PBEsol ΔSCF on r²SCAN+rVV10 geometries gives a C atom (in C16H42N4Zr; bonded to 2 H, N and C; one of 8 alike) of reacted Zr(NEt2)4 (turned into C16H42N4Zr (with H2 from the slab, on O)) on α-cristobalite SiO2(101) with 4.9 single silanols per nm² (coverage 0.61 per nm²) (remark: its lab check passed, but had no case like this; other products may be lower) a core-level C 1s binding energy (from the vacuum level of the adsorbate-free surface, calibrated to one measured line) of 291.65 eV.